PBEsol on HSE06 geometries predicts that the complex formed by O on a lattice site and Sn on a lattice site in cubic diamond (carbon) (charge +1, spin 1/2, about Cs symmetry, nucleus: C with 4 C at 1.53 to 1.55 Å, 2.32 Å from the atom with the most spin, mean of 2 alike) has an isotropic ¹³C hyperfine coupling constant of 33.9 MHz, an axial component b of the carbon-13 hyperfine tensor (A∥ = a + 2b) of 5.32 MHz and a N↑ − N↓ in the atom's Voronoi cell of 0.043 electrons.
HSE06 predicts that the complex formed by a C antisite on the Si site and N on the C site in 4H-silicon carbide (4H polytype, charge 0, spin 1/2, on the hexagonal site of C and the quasi-cubic site of Si, about Cs symmetry, nucleus: C with 4 Si at 1.88 to 1.90 Å, 4.41 Å from the atom with the most spin) has an isotropic ¹³C hyperfine coupling constant of 17.7 MHz, an axial component b of the carbon-13 hyperfine tensor (A∥ = a + 2b) of 1.76 MHz, a N↑ − N↓ in the atom's Voronoi cell of 0.018 electrons, a s contribution to the site's PAW-sphere spin magnetisation of 0.003 electrons and a N$_{p}$↑ − N$_{p}$↓ in the atom's PAW sphere of 0.009 electrons.